Relaxed structures from a DFT study of these cases:
- an O vacancy with added H near the interface of amorphous SiO2 on amorphous InGaZnO4
- an O vacancy near the interface of amorphous SiO2 on amorphous InGaZnO4

They can include metastable forms and reference structures, such as a clean host or a free molecule. Learned potentials proposed many of the starting structures, and made any amorphous part.

A periodic cell (Ga20HIn20O149Si35Zn20, charge +3), relaxed in r2SCAN:
245
Lattice="11 0 0 0 11 0 0 0 26.3236" pbc="T T T"
O 4.58 2.216 0.045
O 4.643 10.065 0.042
O 7.035 1.682 0.129
Si 9.708 10.273 0.124
O 6.166 4.31 0.226
O 6.626 7.511 0.272
O 8.051 10.108 0.324
Zn 9.016 2.012 0.488
O 1.461 7.316 0.496
Ga 6.375 0.005 0.575
O 10.284 0.662 0.73
O 1.927 10.161 0.663
O 2.079 2.394 0.753
O 10.27 8.99 0.947
Zn 0.054 6 1.13
In 5.284 6.173 1.224
In 8.359 8.057 1.241
In 7.902 4.615 1.367
O 9.154 6.181 1.351
In 1.315 0.764 1.861
Ga 0.975 8.625 1.885
Zn 2.421 3.751 2.185
O 8.891 3.008 2.302
O 3.846 5.108 2.343
Zn 4.45 9.401 2.287
O 6.014 10.68 2.305
O 0.689 4.601 2.355
O 2.678 8.482 2.76
O 6.542 5.271 2.866
O 5.176 7.633 2.92
O 3.27 0.044 2.98
O 5.904 2.548 3.041
O 0.126 7.311 3.018
Ga 10.493 3.431 3.144
O 0.646 10.145 3.131
O 8.157 8.606 3.226
O 0.419 1.896 3.386
Ga 4.982 4.081 3.509
Zn 3.429 6.846 3.467
Zn 7.677 2.257 3.669
O 3.271 2.854 3.7
Zn 6.789 7.109 3.827
Zn 7.263 10.169 3.848
In 4.88 0.966 3.881
Ga 2.28 9.903 4.091
Zn 0.631 5.755 4.17
O 8.457 0.641 4.408
In 9.805 8.014 4.506
In 10.627 0.439 4.721
O 10.184 4.362 4.698
O 2.44 6.042 4.878
O 5.688 10.323 4.938
O 8.181 6.778 5.073
Ga 2.623 2.144 5.286
O 4.904 4.579 5.316
O 1.828 0.449 5.381
O 7.318 3.025 5.51
O 2.858 8.912 5.556
O 10.561 9.574 5.602
In 8.208 4.893 5.714
O 4.388 1.785 5.893
O 0.135 6.856 5.952
Zn 4.927 9.091 6.187
O 1.932 3.538 6.349
Ga 3.308 4.952 6.253
Ga 1.928 7.445 6.328
O 10.244 1.722 6.376
In 8.128 1.259 6.539
Zn 10.896 3.561 6.491
Ga 5.652 3.364 6.632
O 6.19 7.883 7.05
O 9.528 4.791 7.345
O 3.12 6.401 7.346
In 2.081 10.373 7.271
O 8.29 10.378 7.346
O 6.758 4.778 7.484
Zn 10.158 9.606 7.507
O 6.227 1.693 7.612
Ga 10.28 6.525 7.6
Ga 4.544 0.904 7.721
O 4.218 10.086 7.718
O 4.117 3.857 7.816
O 1.477 8.452 7.91
Ga 7.537 8.8 7.884
O 9.21 7.932 8.038
O 2.751 1.26 8.066
Ga 2.42 3.022 8.38
Zn 5.704 6.638 8.441
O 0.363 10.809 8.438
Zn 10.446 1.498 8.495
O 8.59 2.207 8.5
O 0.557 3.157 8.744
Ga 8.003 4.003 8.676
O 0.543 5.972 8.799
In 2.348 6.995 9.323
Ga 6.799 1.488 9.473
O 4.351 7.688 9.536
O 6.94 9.181 9.606
O 5.021 0.753 9.718
Zn 4.842 4.1 9.815
Ga 10.822 4.549 9.754
O 6.635 3.333 9.889
O 9 4.933 9.935
In 4.838 9.635 9.9
Zn 0.942 9.748 10.121
O 3.132 3.042 10.165
O 6.336 6.163 10.341
O 3.558 5.548 10.516
O 2.866 10.176 10.804
O 10.333 10.536 10.838
O 7.687 0.77 10.891
O 1.401 8.037 10.979
In 8.419 9.733 10.963
In 3.183 1.188 11.051
Ga 7.977 5.922 11.192
Ga 4.818 6.754 11.298
O 9.828 2.635 11.42
O 0.602 4.991 11.357
Zn 2.43 4.289 11.507
O 9.011 7.382 11.611
Ga 10.642 1.032 11.908
In 7.793 2.716 11.863
O 1.342 1.727 12.013
O 4.853 8.568 12.03
O 5.743 2.542 12.31
In 0.205 6.958 12.309
O 7.62 4.72 12.543
Zn 10.633 3.914 12.685
In 2.787 9.002 12.783
O 7.67 9.546 12.88
O 4.65 5.789 13.015
O 3.66 1.157 13.106
O 2.272 6.935 13.324
O 9.987 0.13 13.426
O 2.542 4.237 13.439
Si 5.183 1.587 13.533
Zn 8.596 7.929 13.546
O 10.245 5.593 13.624
O 10.483 8.458 13.625
Ga 5.849 9.245 13.552
O 6.002 0.186 13.662
Zn 7.975 0.27 13.807
Si 3.204 5.696 13.849
O 1.432 10.228 13.754
In 6.022 4.298 13.911
O 8.292 2.176 14.028
In 1.991 2.127 14.062
Si 10.895 9.941 14.133
O 10.929 2.73 14.168
O 6.731 7.77 14.363
O 4.178 9.265 14.539
O 5.208 2.593 14.768
Si 9.539 2.603 15.017
Si 9.842 5.529 15.197
O 3.571 5.727 15.419
O 6.473 5.354 15.545
O 8.752 6.729 15.453
O 9.188 4.095 15.558
Si 7.094 6.796 15.629
O 10.398 10.038 15.683
O 2.176 2.139 16.042
O 0.182 5.746 16.057
Si 4.149 9.774 16.108
O 9.79 1.568 16.228
O 5.484 10.662 16.313
O 2.865 10.653 16.495
O 7.974 10.797 16.565
Si 9.586 0.021 16.676
Si 3.751 5.137 16.928
O 4.611 3.796 16.963
O 6.694 7.511 17.016
O 4.255 8.549 17.149
Si 2.589 1.112 17.189
Si 6.589 0.227 17.329
O 6.434 1.83 17.517
O 2.259 4.844 17.488
Si 0.772 5.454 17.523
O 4.535 6.148 17.926
Si 5.311 7.553 17.862
Si 5.097 2.651 17.963
O 3.892 1.571 18.069
O 10.083 10.718 18.172
O 1.416 0.936 18.287
O 10.786 4.458 18.332
O 0.855 6.89 18.26
O 6.47 10.554 18.806
Si 0.041 0.679 19.055
O 10.168 2.027 19.235
O 5.78 8.057 19.338
O 5.449 3.396 19.387
Si 10.577 3.52 19.622
Si 1.259 7.281 19.75
O 2.79 7.825 19.856
Si 5.894 9.563 19.933
O 0.271 8.443 20.254
O 3.289 4.553 20.405
O 4.38 9.896 20.444
O 0.338 0.052 20.515
O 0.946 3.398 20.484
O 9.449 4.149 20.589
Si 4.822 4.145 20.651
O 1.119 6.007 20.753
Si 3.4 8.757 21.03
Si 1.83 4.593 21.065
O 5.551 5.551 21.145
O 6.782 9.626 21.295
Si 0.626 9.659 21.252
O 2.165 9.497 21.768
O 4.883 3.157 21.942
Si 8.754 4.352 21.995
O 7.481 3.38 22.137
O 8.353 5.941 22.081
O 4.199 7.761 22.088
O 6.246 1.015 22.37
Si 5.064 6.433 22.396
O 10.703 9.499 22.545
Si 6.806 10.532 22.649
Si 6.192 2.58 22.682
O 1.924 4.429 22.673
O 8.375 10.736 23.031
O 9.704 4.082 23.319
Si 7.977 6.777 23.392
O 6.323 6.991 23.367
O 4.274 5.477 23.452
Si 9.445 9.637 23.486
O 8.656 8.209 23.609
Si 2.845 4.872 23.889
O 6.009 9.917 23.913
O 6.075 2.879 24.276
O 2.092 6.171 24.597
O 8.378 5.886 24.687
Si 9.463 4.67 24.806
O 2.942 3.584 24.88
H 0.571 5.623 24.937
O 2.769 8.885 24.947
O 10.061 10.099 24.904
O 2.871 0.745 25.127
In 5.532 8.354 25.053
O 10.862 5.215 25.481
Si 2.541 7.375 25.617
Si 3.066 2.242 25.789
Si 3.039 10.269 25.82
Si 5.99 2.846 25.871
O 8.879 3.666 25.915
O 4.092 7.051 26.019

A periodic cell (Ga20HIn20O149Si35Zn20, charge +3), relaxed in r2SCAN:
245
Lattice="11 0 0 0 11 0 0 0 26.3236" pbc="T T T"
Si 9.586 10.266 0.081
O 6.798 1.692 0.248
O 4.293 2.399 0.182
O 6.026 4.338 0.184
O 1.617 2.554 0.301
O 7.944 10.07 0.279
O 6.546 7.502 0.37
Zn 8.784 2.078 0.452
O 1.374 7.438 0.485
O 10.075 0.726 0.62
Ga 6.28 10.955 0.605
Zn 0.089 5.9 0.694
O 2.102 10.491 0.707
O 10.214 9.096 1.013
In 5.123 6.087 1.054
In 7.852 4.787 1.179
O 9.246 6.229 1.244
In 8.347 8.046 1.302
In 0.972 0.869 1.664
Ga 0.905 8.596 1.988
O 8.829 3.206 2.192
O 0.601 4.765 2.266
O 6.027 10.62 2.364
O 3.824 5.375 2.493
Zn 2.297 4.146 2.609
O 6.455 5.53 2.718
O 2.692 8.535 2.734
Zn 4.483 9.438 2.669
O 5.889 2.702 3.019
Ga 10.419 3.586 3.061
O 0.639 10.269 3.062
O 0.379 2.043 3.237
O 0.053 7.459 3.188
O 3.496 0.038 3.317
O 8.056 8.579 3.259
Ga 4.973 4.215 3.545
Zn 7.694 2.468 3.611
O 3.265 2.996 3.69
Zn 3.423 7.062 3.793
Zn 7.467 10.301 3.756
In 5.098 1.059 4.024
Zn 6.7 7.149 3.98
O 5.057 8.119 4.135
Ga 2.196 10.031 4.098
O 8.569 0.845 4.157
Zn 0.502 5.878 4.231
In 9.694 8.08 4.63
In 10.628 0.595 4.691
O 10.182 4.4 4.689
O 2.325 5.98 4.891
O 8.183 6.717 5.081
Ga 2.635 2.186 5.242
O 6.281 10.769 5.242
O 1.724 0.575 5.367
O 4.893 4.673 5.351
O 7.263 3.061 5.484
O 2.431 8.969 5.559
O 10.207 9.778 5.599
In 8.229 4.87 5.79
O 4.37 1.864 5.879
Zn 5.27 9.124 5.97
O 0.04 6.952 6.061
O 10.091 1.796 6.332
Ga 3.246 4.976 6.274
In 7.963 1.14 6.386
O 1.918 3.523 6.353
Zn 10.9 3.569 6.512
Ga 1.796 7.495 6.466
Ga 5.619 3.417 6.669
O 6.327 7.897 7.095
In 2.123 10.387 7.246
O 9.552 4.805 7.391
O 3.013 6.422 7.353
O 4.288 10.046 7.421
O 6.765 4.794 7.541
Zn 10.098 9.742 7.543
O 6.208 1.769 7.587
Ga 4.618 0.831 7.689
Ga 10.237 6.548 7.718
O 8.213 10.52 7.658
O 4.087 3.91 7.823
Ga 7.569 8.835 8.023
O 2.843 1.218 8.091
O 9.263 8.025 8.118
O 1.518 8.516 8.114
Zn 10.382 1.518 8.418
Ga 2.453 2.976 8.38
O 0.39 10.894 8.358
O 8.559 2.192 8.483
Zn 5.825 6.605 8.457
O 0.585 3.139 8.72
Ga 7.988 3.961 8.733
O 0.538 5.987 8.867
Ga 6.915 1.397 9.411
In 2.401 6.935 9.384
O 4.422 7.602 9.512
O 5.127 0.609 9.632
Ga 10.849 4.506 9.761
O 6.973 9.021 9.759
O 6.647 3.241 9.916
Zn 4.881 4.042 9.856
In 4.895 9.538 9.932
O 9.025 4.889 9.958
Zn 0.988 9.622 9.996
O 3.182 2.974 10.166
O 6.378 6.066 10.386
O 3.585 5.486 10.551
O 2.917 10.1 10.736
O 10.408 10.416 10.794
O 7.737 0.683 10.886
In 3.198 1.103 11.005
In 8.488 9.659 11.036
O 1.472 7.979 11.05
Ga 8.013 5.842 11.255
Ga 4.866 6.667 11.33
O 9.85 2.546 11.4
O 0.64 4.909 11.366
Zn 2.462 4.198 11.525
O 9.055 7.298 11.66
Ga 10.679 0.935 11.849
In 7.814 2.606 11.872
O 1.369 1.655 11.978
O 4.869 8.482 12.03
O 5.764 2.475 12.327
In 0.248 6.877 12.335
O 7.664 4.61 12.576
Zn 10.649 3.823 12.668
In 2.793 8.918 12.766
O 7.721 9.462 12.95
O 4.683 5.696 13.041
O 3.679 1.067 13.065
O 2.302 6.847 13.348
O 10.014 0.046 13.377
Si 5.193 1.494 13.523
O 2.579 4.145 13.452
O 6.023 0.099 13.624
O 10.285 5.503 13.627
Zn 8.643 7.842 13.594
O 10.538 8.385 13.647
Ga 5.876 9.155 13.551
O 1.47 10.184 13.741
Zn 7.995 0.184 13.887
In 6.042 4.184 13.926
Si 3.231 5.607 13.867
In 2.011 2.023 14.041
O 8.319 2.09 14.05
Si 10.932 9.884 14.116
O 10.958 2.653 14.154
O 6.717 7.649 14.344
O 4.202 9.188 14.524
O 5.206 2.478 14.778
Si 9.578 2.536 15.014
Si 9.866 5.455 15.194
O 3.576 5.653 15.442
O 8.76 6.65 15.423
O 9.222 4.022 15.563
O 6.501 5.239 15.559
Si 7.096 6.692 15.613
O 10.437 9.999 15.667
O 2.207 2.069 16.022
O 0.188 5.704 16.069
Si 4.183 9.71 16.084
O 9.854 1.521 16.234
O 5.514 10.614 16.272
O 2.898 10.585 16.466
O 8.005 10.784 16.486
Si 9.624 10.977 16.662
O 4.598 3.736 16.985
Si 3.74 5.077 16.954
O 6.715 7.416 17.001
O 4.3 8.499 17.139
Si 2.621 1.039 17.165
Si 6.62 0.194 17.277
O 6.448 1.789 17.512
O 2.244 4.801 17.523
Si 0.773 5.459 17.544
O 4.537 6.096 17.937
Si 5.337 7.486 17.853
Si 5.103 2.592 17.977
O 3.916 1.492 18.061
O 0.919 6.935 18.198
O 10.085 10.675 18.17
O 1.449 0.837 18.256
O 10.752 4.531 18.399
O 6.546 10.488 18.735
Si 0.068 0.647 19.026
O 10.227 2.017 19.14
O 5.825 8.006 19.318
O 5.432 3.334 19.411
Si 10.545 3.501 19.625
Si 1.309 7.314 19.698
O 2.854 7.804 19.859
Si 5.958 9.525 19.875
O 0.344 8.489 20.219
O 3.274 4.532 20.399
O 4.449 9.891 20.379
O 0.365 0.075 20.513
O 0.901 3.412 20.51
O 9.334 3.959 20.594
Si 4.8 4.106 20.666
O 1.102 6.023 20.652
Si 1.802 4.625 21.028
Si 3.483 8.76 21.004
O 5.558 5.498 21.166
O 6.859 9.617 21.223
Si 0.703 9.686 21.239
O 2.25 9.517 21.736
O 4.826 3.117 21.958
Si 8.733 4.232 22.035
O 8.402 5.839 22.083
O 4.341 7.804 22.061
O 7.401 3.372 22.326
O 6.247 0.977 22.36
Si 5.132 6.431 22.405
O 1.857 4.576 22.638
O 10.805 9.522 22.556
Si 6.865 10.505 22.583
Si 6.099 2.522 22.742
O 8.436 10.733 22.956
O 9.736 3.929 23.297
O 4.229 5.577 23.449
Si 8.105 6.711 23.387
O 6.42 6.88 23.424
Si 9.487 9.616 23.42
O 8.696 8.194 23.473
Si 2.742 5.076 23.848
O 6.09 9.838 23.828
O 5.811 2.708 24.343
O 2.041 6.373 24.555
O 8.717 5.922 24.673
O 2.916 3.756 24.792
Si 9.589 4.504 24.809
O 10.012 10.029 24.896
O 2.909 0.878 24.963
In 5.589 8.359 25.034
O 2.672 9.063 24.975
Si 2.946 2.381 25.601
O 10.985 4.579 25.608
Si 2.455 7.543 25.589
O 8.563 3.633 25.75
Si 3.095 10.447 25.768
Si 5.773 2.831 25.935
O 4.019 7.212 26.009
O 4.703 10.185 26.193
H 0.963 3.244 26.275

A periodic cell (Ga20HIn20O149Si35Zn20, charge +3), relaxed in r2SCAN:
245
Lattice="11 0 0 0 11 0 0 0 26.3236" pbc="T T T"
Si 9.603 10.196 0
O 4.47 2.374 0.094
O 10.15 0.766 0.24
O 6.901 1.715 0.19
O 6.118 4.375 0.171
O 7.985 10.153 0.284
O 6.505 7.604 0.439
Zn 8.823 2.132 0.452
O 1.365 7.475 0.479
Ga 6.277 0.017 0.594
Zn 0.107 5.902 0.749
O 1.991 2.499 0.797
O 2.019 10.433 0.789
In 5.158 6.088 1.033
O 10.207 9.185 1.087
In 7.944 4.808 1.166
O 9.255 6.303 1.314
In 8.332 8.107 1.353
Ga 0.972 8.688 1.937
O 8.822 3.165 2.198
Zn 2.401 3.9 2.225
In 1.859 0.958 2.272
O 0.656 4.715 2.307
O 6.042 10.641 2.348
O 3.882 5.18 2.43
Zn 4.575 9.328 2.618
O 6.532 5.521 2.723
O 2.753 8.441 2.723
O 5.868 2.659 3.025
Ga 10.48 3.482 3.039
O 0.155 7.461 3.14
O 0.158 1.823 3.164
O 0.776 10.212 3.158
O 8.118 8.602 3.325
O 3.483 10.895 3.273
O 2.9 2.524 3.541
Ga 5.23 4.312 3.48
Zn 7.706 2.347 3.593
Zn 3.45 6.9 3.675
Zn 7.339 10.224 3.892
In 5.02 1.039 4.008
O 5.086 7.939 3.962
Zn 0.591 5.805 4.096
Zn 6.784 7.174 4.064
Ga 2.268 9.793 4.178
O 8.487 0.738 4.321
In 9.806 8.027 4.599
In 10.626 0.469 4.683
O 10.204 4.342 4.653
O 2.367 5.968 4.908
O 8.261 6.713 5.117
O 5.967 10.581 5.182
Ga 2.585 2.094 5.322
O 4.867 4.566 5.273
O 1.779 0.422 5.418
O 7.285 3.035 5.448
O 2.786 8.842 5.628
O 10.485 9.641 5.628
In 8.287 4.83 5.734
O 4.364 1.86 5.871
O 0.102 6.859 6.018
Zn 5.018 9.028 5.994
O 10.205 1.738 6.347
Ga 3.274 4.929 6.264
O 1.927 3.505 6.355
Ga 1.868 7.401 6.416
In 8.078 1.222 6.473
Zn 10.917 3.552 6.461
Ga 5.648 3.386 6.637
O 6.242 7.867 7.031
In 2.115 10.337 7.303
O 9.569 4.759 7.371
O 3.078 6.36 7.375
O 8.286 10.417 7.435
O 6.786 4.76 7.468
Zn 10.155 9.644 7.547
O 6.225 1.721 7.573
O 4.274 10.035 7.606
Ga 4.595 0.846 7.682
Ga 10.26 6.517 7.664
O 4.12 3.871 7.801
Ga 7.543 8.809 7.895
O 2.811 1.236 8.036
O 1.476 8.445 8.006
O 9.221 7.954 8.066
Zn 10.436 1.498 8.444
Ga 2.448 2.985 8.389
Zn 5.754 6.647 8.445
O 0.392 10.832 8.435
O 8.578 2.181 8.468
Ga 8.009 3.973 8.682
O 0.589 3.126 8.751
O 0.536 5.963 8.845
Ga 6.842 1.453 9.437
In 2.363 6.951 9.368
O 4.372 7.643 9.528
O 6.945 9.113 9.628
O 5.067 0.698 9.665
Zn 4.87 4.084 9.829
Ga 10.838 4.504 9.764
O 6.648 3.294 9.881
O 9.014 4.902 9.933
In 4.852 9.593 9.861
Zn 0.962 9.697 10.095
O 3.175 3.004 10.16
O 6.351 6.116 10.342
O 3.574 5.513 10.534
O 2.894 10.142 10.757
O 10.354 10.471 10.829
O 7.713 0.729 10.867
In 3.214 1.145 11.034
O 1.438 8.012 11.021
In 8.434 9.689 10.967
Ga 7.993 5.881 11.202
Ga 4.842 6.718 11.308
O 9.843 2.595 11.4
O 0.624 4.947 11.365
Zn 2.448 4.236 11.51
O 9.027 7.34 11.617
Ga 10.66 0.986 11.876
In 7.805 2.66 11.858
O 1.363 1.683 11.985
O 4.862 8.529 12.027
O 5.755 2.495 12.295
In 0.228 6.917 12.323
O 7.639 4.666 12.539
Zn 10.632 3.877 12.677
In 2.801 8.959 12.779
O 7.692 9.508 12.886
O 4.676 5.747 13.018
O 3.679 1.109 13.089
O 2.293 6.889 13.331
O 10.006 0.097 13.406
O 2.572 4.189 13.437
Si 5.2 1.544 13.522
Ga 5.865 9.205 13.548
O 6.022 0.145 13.65
O 10.257 5.555 13.623
Zn 8.616 7.891 13.553
O 10.503 8.424 13.625
O 1.45 10.198 13.743
Zn 7.994 0.228 13.829
In 6.045 4.252 13.915
Si 3.228 5.651 13.85
In 2.002 2.078 14.036
O 8.309 2.14 14.024
Si 10.911 9.911 14.122
O 10.946 2.695 14.152
O 6.742 7.725 14.357
O 4.197 9.231 14.539
O 5.23 2.547 14.759
Si 9.56 2.572 15.007
Si 9.86 5.498 15.199
O 3.592 5.69 15.419
O 8.768 6.697 15.45
O 6.499 5.309 15.544
O 9.211 4.061 15.555
Si 7.108 6.756 15.626
O 10.404 10.011 15.669
O 2.223 2.119 16.007
O 0.201 5.725 16.053
Si 4.169 9.752 16.104
O 9.822 1.54 16.215
O 5.491 10.661 16.303
O 2.877 10.625 16.482
O 7.981 10.797 16.536
Si 9.597 10.998 16.663
Si 3.763 5.103 16.929
O 4.633 3.769 16.964
O 6.707 7.472 17.011
Si 2.608 1.091 17.162
O 4.285 8.538 17.156
Si 6.6 0.217 17.321
O 2.269 4.798 17.479
Si 0.797 5.445 17.521
O 6.441 1.814 17.553
O 4.535 6.127 17.923
Si 5.327 7.523 17.863
Si 5.095 2.631 17.986
O 3.897 1.542 18.064
O 1.414 0.933 18.234
O 0.933 6.895 18.224
O 10.086 10.702 18.162
O 10.788 4.49 18.349
O 6.5 10.512 18.781
Si 0.048 0.69 19.017
O 10.171 2.034 19.171
O 5.81 8.021 19.337
O 5.39 3.388 19.415
Si 10.529 3.525 19.613
Si 1.295 7.29 19.725
O 2.837 7.79 19.886
Si 5.934 9.531 19.92
O 0.328 8.492 20.178
O 3.209 4.522 20.436
O 4.428 9.872 20.445
O 0.373 0.095 20.483
O 0.852 3.417 20.541
O 9.331 4.096 20.526
Si 4.742 4.12 20.685
O 1.072 6.032 20.725
Si 3.435 8.751 21.044
Si 1.75 4.615 21.098
O 5.467 5.521 21.199
Si 0.67 9.694 21.195
O 6.845 9.619 21.266
O 2.196 9.525 21.74
O 4.804 3.105 21.954
Si 8.677 4.286 21.959
O 8.224 5.856 22.033
O 7.41 3.311 22.128
O 4.218 7.783 22.14
O 6.209 0.968 22.366
Si 5.011 6.408 22.461
O 10.729 9.534 22.477
Si 6.84 10.514 22.624
Si 6.12 2.532 22.677
O 1.815 4.509 22.706
O 8.406 10.753 23.037
O 9.654 4.038 23.248
Si 7.953 6.728 23.338
O 8.589 8.19 23.331
Si 9.434 9.564 23.364
O 4.173 5.487 23.497
O 6.288 6.916 23.451
Si 2.671 5.032 23.936
O 6.067 9.873 23.884
O 5.984 2.821 24.277
O 2.047 6.423 24.524
O 8.515 5.964 24.648
Si 9.554 4.659 24.75
O 10.027 9.779 24.863
O 2.813 3.776 24.973
O 2.68 9.091 25.005
O 2.801 0.919 25.118
In 5.51 8.401 25.067
O 10.94 4.959 25.442
Si 2.438 7.559 25.588
Si 2.957 2.407 25.816
O 8.671 3.697 25.759
Si 5.9 2.88 25.861
Si 3.033 10.462 25.856
O 4.001 7.208 26.032
H 10.958 1.012 26.087
O 4.666 10.229 26.254

A periodic cell (Ga20HIn20O149Si35Zn20, charge +3), relaxed in r2SCAN:
245
Lattice="11 0 0 0 11 0 0 0 26.3236" pbc="T T T"
O 4.53 2.403 0.123
Si 9.674 10.265 0.119
O 6.982 1.676 0.204
O 6.328 4.324 0.216
O 8.013 10.089 0.306
O 6.508 7.566 0.426
Zn 8.953 2.068 0.484
O 1.405 7.371 0.468
Ga 6.343 10.968 0.608
O 10.22 0.689 0.68
O 1.978 10.238 0.688
O 2.039 2.446 0.797
Zn 0.08 5.871 0.774
In 5.177 6.042 1.036
O 10.237 9.038 1.012
O 9.196 6.227 1.257
In 8.337 8.082 1.323
In 7.846 4.816 1.604
In 1.196 0.799 1.788
Ga 0.964 8.603 1.914
O 8.898 3.128 2.173
Zn 2.369 3.835 2.194
O 0.664 4.718 2.313
O 3.799 5.25 2.365
O 6.027 10.681 2.36
Zn 4.488 9.446 2.589
O 2.72 8.507 2.721
O 6.375 5.571 2.849
O 5.917 2.726 3.018
O 3.367 0.08 3.125
Ga 10.509 3.518 3.094
O 0.109 7.417 3.11
O 0.653 10.205 3.108
O 0.393 1.964 3.324
O 8.108 8.629 3.294
Zn 7.686 2.347 3.639
Ga 4.883 4.179 3.559
O 3.264 2.971 3.692
Zn 3.456 6.971 3.654
In 4.971 1.082 3.934
Zn 7.346 10.262 3.873
O 5.043 8.083 4.012
Zn 0.608 5.828 4.128
Zn 6.714 7.237 4.101
Ga 2.235 9.978 4.098
O 8.535 0.768 4.297
In 9.796 8.072 4.576
In 10.646 0.532 4.731
O 10.167 4.393 4.665
O 2.381 6.044 4.907
O 8.246 6.74 5.067
O 5.989 10.691 5.16
Ga 2.616 2.205 5.266
O 1.79 0.544 5.377
O 4.886 4.67 5.351
O 7.286 3.065 5.481
O 2.676 8.977 5.569
O 10.494 9.676 5.618
In 8.234 4.888 5.77
O 4.372 1.887 5.878
Zn 5.04 9.101 5.947
O 0.099 6.908 6.006
Ga 3.265 4.997 6.286
O 10.178 1.793 6.362
O 1.919 3.564 6.356
Ga 1.864 7.491 6.383
In 8.053 1.253 6.48
Zn 10.907 3.599 6.489
Ga 5.626 3.421 6.654
O 6.244 7.902 7.006
In 2.107 10.395 7.258
O 9.556 4.808 7.375
O 3.064 6.446 7.363
O 8.285 10.442 7.41
O 6.772 4.799 7.504
Zn 10.155 9.674 7.539
O 6.214 1.763 7.598
O 4.276 10.064 7.564
Ga 4.589 0.876 7.656
Ga 10.267 6.558 7.655
O 4.098 3.915 7.829
Ga 7.54 8.838 7.88
O 1.475 8.504 8.008
O 2.811 1.259 8.053
O 9.221 7.988 8.059
Ga 2.442 3.01 8.392
Zn 5.762 6.675 8.43
O 0.387 10.88 8.407
Zn 10.418 1.533 8.455
O 8.565 2.208 8.486
O 0.58 3.163 8.744
Ga 7.995 3.994 8.706
O 0.531 6.003 8.847
In 2.362 6.989 9.355
Ga 6.821 1.475 9.458
O 4.38 7.663 9.518
O 6.941 9.142 9.611
O 5.056 0.711 9.666
Zn 4.856 4.111 9.83
Ga 10.835 4.541 9.761
In 4.844 9.615 9.839
O 6.634 3.318 9.903
O 9.01 4.915 9.95
Zn 0.966 9.71 10.055
O 3.164 3.023 10.172
O 6.352 6.143 10.344
O 3.561 5.543 10.533
O 2.887 10.155 10.745
O 10.355 10.479 10.806
O 7.707 0.746 10.878
In 3.203 1.158 11.029
O 1.434 8.031 11.023
In 8.432 9.701 10.953
Ga 7.986 5.898 11.211
Ga 4.838 6.739 11.303
O 9.845 2.6 11.407
O 0.622 4.96 11.366
Zn 2.449 4.259 11.517
O 9.026 7.355 11.618
Ga 10.66 0.986 11.865
In 7.81 2.683 11.865
O 1.357 1.687 11.996
O 4.849 8.542 12.029
O 5.762 2.502 12.311
In 0.221 6.926 12.319
O 7.627 4.685 12.549
Zn 10.656 3.87 12.682
In 2.786 8.969 12.765
O 7.673 9.514 12.866
O 4.667 5.755 13.013
O 3.674 1.115 13.088
O 2.283 6.897 13.336
O 9.998 0.096 13.39
O 2.563 4.196 13.447
Si 5.192 1.55 13.529
Zn 8.607 7.91 13.549
Ga 5.85 9.216 13.55
O 10.253 5.553 13.616
O 10.498 8.428 13.627
O 6.016 0.153 13.667
O 1.443 10.207 13.75
Zn 7.989 0.241 13.784
Si 3.221 5.661 13.849
In 6.028 4.26 13.913
O 8.307 2.146 14.028
In 2.001 2.07 14.055
Si 10.903 9.918 14.119
O 10.945 2.692 14.168
O 6.741 7.751 14.372
O 4.179 9.243 14.54
O 5.202 2.558 14.763
Si 9.555 2.573 15.016
Si 9.857 5.501 15.19
O 3.601 5.697 15.417
O 8.765 6.7 15.446
O 6.489 5.322 15.54
O 9.211 4.066 15.56
Si 7.107 6.765 15.628
O 10.388 10.02 15.662
O 2.168 2.081 16.04
O 0.203 5.736 16.04
Si 4.154 9.745 16.109
O 9.796 1.54 16.231
O 5.478 10.652 16.314
O 2.864 10.607 16.522
O 7.973 10.775 16.578
Si 9.586 10.993 16.673
Si 3.773 5.102 16.921
O 4.637 3.766 16.965
O 6.711 7.466 17.024
O 4.278 8.517 17.146
Si 2.585 1.072 17.2
Si 6.585 0.205 17.334
O 6.435 1.805 17.549
O 2.279 4.793 17.463
Si 0.801 5.422 17.499
O 4.539 6.116 17.932
Si 5.324 7.516 17.863
Si 5.093 2.623 17.981
O 3.887 1.545 18.075
O 10.098 10.674 18.161
O 1.423 0.905 18.316
O 10.806 4.417 18.283
O 0.908 6.847 18.254
O 6.455 10.52 18.803
Si 0.034 0.644 19.059
O 10.146 1.988 19.204
O 5.784 8.021 19.342
O 5.411 3.375 19.413
Si 10.503 3.5 19.566
Si 1.283 7.25 19.748
O 2.817 7.776 19.899
Si 5.897 9.526 19.932
O 0.294 8.428 20.212
O 9.26 4.144 20.386
O 3.208 4.431 20.438
O 0.297 0.023 20.534
O 0.792 3.407 20.544
O 4.393 9.86 20.477
Si 4.761 4.109 20.676
O 1.1 5.993 20.761
Si 1.748 4.557 21.102
Si 3.404 8.731 21.068
O 5.463 5.528 21.174
Si 0.611 9.621 21.248
O 6.816 9.605 21.273
O 2.151 9.478 21.772
Si 8.742 4.399 21.86
O 4.907 3.129 21.97
O 8.268 5.962 21.998
O 4.206 7.76 22.151
O 7.543 3.382 22.274
O 6.319 1.005 22.367
Si 5.02 6.396 22.455
O 10.677 9.394 22.532
Si 6.827 10.496 22.631
Si 6.212 2.562 22.7
O 1.857 4.41 22.703
O 9.897 4.21 23.012
O 8.388 10.662 23.062
Si 7.966 6.685 23.398
O 6.304 6.897 23.447
O 4.199 5.45 23.484
Si 9.442 9.539 23.503
O 8.632 8.122 23.672
Si 2.715 4.949 23.924
O 5.988 9.881 23.861
O 6.085 2.8 24.319
H 8.34 2.699 24.467
O 2.027 6.301 24.532
Si 9.642 4.541 24.578
O 8.453 5.693 24.598
O 10.064 10.018 24.917
O 2.863 3.691 24.954
O 2.77 8.978 24.96
O 8.884 3.12 25.148
In 5.521 8.378 25.067
O 2.903 0.845 25.161
O 10.821 4.756 25.58
Si 2.472 7.454 25.57
Si 3.023 2.344 25.83
Si 3.074 10.353 25.835
Si 5.981 2.849 25.916
O 4.035 7.092 25.976
O 4.691 10.145 26.305
